DFT results

TaVMoP3 in Cm by DFT (PBEsol) => electron-phonon resistivity at 300 K 22.1 μΩ-cm